DFT results

[r2SCAN+rVV10] single adatom of Co on Cu(111) with one quarter of its top-layer sites taken by Sb (remark: the added element's arrangement is assumed): d(ad–Cu), shortest, most stable site = 2.41 Å, z_ad − z_top(clean) at the lowest-energy site = 1.08 Å, Bader charge at the most stable site = 0.29 e, absolute value of the Hirshfeld-projected spin moment on the adatom, most stable site = 2.04 μ_B